Simulation summary

Task: estimate the r2SCAN+rVV10 result for RbTcO3 (space group Pm-3m).
Answer: magnetization M 0.00 Bohr magnetons per atom

Task: estimate the rev-vdW-DF2 result for Ta4NbRe2Se2 (space group I4/mmm).
Answer: magnetization M 0.00 Bohr magnetons per atom

Task: estimate the r2SCAN result for Re4TcC3 (space group Cmcm).
Answer: magnetization M 0.00 Bohr magnetons per atom

Q: What does HSE06 give for Ca6MnO8 (space group Fm-3m) (remark: the magnetic order is undecided)?
A: The magnetization M is 0.00 Bohr magnetons per atom.

Task: estimate the r2SCAN result for Be8Sn5Se10Cl16 (space group P-1).
Answer: magnetization M 0.00 Bohr magnetons per atom

Q: What does r2SCAN give for Nb15MnC16 (space group Im-3m) (remark: the magnetic order is undecided)?
A: The magnetization M is 0.00 Bohr magnetons per atom.

Task: estimate the LDA result for V7Ru8Ga7 (space group Cmmm).
Answer: magnetization M 0.00 Bohr magnetons per atom

Task: estimate the r2SCAN+rVV10 result for C4S6 (space group P2_1/c).
Answer: magnetization M 0.00 Bohr magnetons per atom

Q: What does r2SCAN give for Rb4Ba4TiNb2WO15(O2) (space group P1)?
A: The magnetization M is 0.00 Bohr magnetons per atom.

Task: estimate the r2SCAN result for Ba3CaSn2RuO10 (space group P-1) (remark: the magnetic order is undecided).
Answer: magnetization M 0.12 Bohr magnetons per atom

Q: What does r2SCAN give for Fe26Pt3 (space group R3m)?
A: The magnetization M is 2.55 Bohr magnetons per atom.

Task: estimate the r2SCANh result for Ti8OsSi15O48 (space group P1).
Answer: magnetization M 0.00 Bohr magnetons per atom